With r2SCAN+D3(BJ)-ATM+SOC, we obtain for ordered Ta0.8Nb0.2Mo (P4/mmm, #123) (remark: doubtful: it includes the strain energy of another functional's geometry) a formation energy of -0.19 eV atom⁻¹. Calculations on intermetallic RhPt (R-3m, #166) with r²SCAN yield a formation energy of -0.01 eV atom⁻¹. Calculations on Mg8Au3Sn2 (Cmmm) with r2SCAN+D3(BJ) (remark: doubtful: it includes the strain energy of another functional's geometry) yield a formation energy of -0.36 eV atom⁻¹. With TM, we obtain for Ba2SrFe2PbO9 (P-3m1, #164) (remark: doubtful: it includes the strain energy of another functional's geometry) a formation energy of -1.99 eV atom⁻¹. Calculations on intermetallic Nb6WPd (I4/mmm, #139) with HSE06 (remark: doubtful: it includes the strain energy of another functional's geometry) yield a formation energy of -0.07 eV atom⁻¹. Calculations on K3ScH6 (C2/m) with PET-MAD-S 1.6 (machine-learned potential) yield a formation energy of -0.35 eV atom⁻¹. Calculations on Zr3In (P63/mmc) with r2SCAN+D3(BJ)-ATM yield a formation energy of -0.29 eV atom⁻¹. Calculations on Ca2Ta2Ni11Pd (I4/mmm) with N12 yield a formation energy of -0.15 eV atom⁻¹. Calculations on ordered VTa0.5Nb0.5O4 (Immm, #71) with HSE06 (remark: doubtful: it includes the strain energy of another functional's geometry) yield a formation energy of -2.80 eV atom⁻¹. With LDA, we obtain for ordered Sn1.5Si1.5N4 (Cc, #9) a formation energy of -0.67 eV atom⁻¹. Calculations on yttrium bismuth selenide (Y5Bi4Se) (I4/m, #87) with GGA-PBEsol yield a formation energy of -1.13 eV atom⁻¹. With r²SCAN, we obtain for a sheet of InSbO3 (R-3) (1 layer) (remark: doubtful: it includes the strain energy of another functional's geometry) a formation energy of -1.62 eV atom⁻¹. With GGA-PBEsol, we obtain for PtAg3 (R-3m) a formation energy of -0.02 eV atom⁻¹. With BEEF-vdW, we obtain for intermetallic Hf5NbRu6 (Immm, #71) (remark: doubtful: it includes the strain energy of another functional's geometry) a formation energy of -0.71 eV atom⁻¹. Calculations on intermetallic NiPd5InSn (Amm2, #38) with OFR2 (remark: doubtful: it includes the strain energy of another functional's geometry) yield a formation energy of -0.38 eV atom⁻¹. With r2SCAN+D3(BJ), we obtain for ordered Bi2Te1.5S1.5 (Pmn21, #31) a formation energy of -0.30 eV atom⁻¹. With MS-PBEl, we obtain for Sr2P (Fd-3m) (remark: doubtful: it includes the strain energy of another functional's geometry) a formation energy of -0.94 eV atom⁻¹. With r²SCAN, we obtain for an atomically thin sheet of magnesium manganese iodide (Mg2MnI6) (P-31m, #162) (1L nanosheet) (remark: doubtful: it includes the strain energy of another functional's geometry) a formation energy of -1.24 eV atom⁻¹. With optB88-vdW, we obtain for intermetallic MgLa12In3 (P4/mmm, #123) (remark: doubtful: it includes the strain energy of another functional's geometry) a formation energy of -0.24 eV atom⁻¹. Calculations on ordered CaCuAs0.5Sb0.5 (P-6m2, #187) with GGA-PBEsol yield a formation energy of -0.73 eV atom⁻¹. With GGA-PBEsol, we obtain for intermetallic TiNb2Mo6 (P-1, #2) a formation energy of -0.10 eV atom⁻¹. Calculations on Hf2Te3 (P21/m) with GGA-PBEsol yield a formation energy of -0.79 eV atom⁻¹. With HSE06, we obtain for KNaTeBr6 (P312, #149) (remark: doubtful: it includes the strain energy of another functional's geometry) a formation energy of -1.06 eV atom⁻¹. With r²SCAN, we obtain for intermetallic Nb4CoRu3Al2 (C2, #5) a formation energy of -0.22 eV atom⁻¹. With GGA-PBEsol, we obtain for La4AlSbSeS (P-1) a formation energy of -1.35 eV atom⁻¹. With BEEF-vdW, we obtain for W2Sn2Te5S3 (P1) (remark: doubtful: it includes the strain energy of another functional's geometry) a formation energy of -0.07 eV atom⁻¹. Calculations on Ti3MoGa2 (P4/mmm) with r²SCAN yield a formation energy of -0.44 eV atom⁻¹. With GGA-PBEsol, we obtain for intermetallic BaMgAu (P-62m, #189) a formation energy of -0.53 eV atom⁻¹. Calculations on SrAs2Se2S2 (P1, #1) with r²SCAN yield a formation energy of -0.76 eV atom⁻¹. With GGA-PBEsol, we obtain for Ni2Sn (P63/mmc) a formation energy of -0.20 eV atom⁻¹. With r2SCAN+D3(BJ), we obtain for Cu2P (Fm-3m) a formation energy of -0.12 eV atom⁻¹. Calculations on intermetallic Mg5HfAu6 (C2/m, #12) with LDA (remark: doubtful: it includes the strain energy of another functional's geometry) yield a formation energy of -0.60 eV atom⁻¹.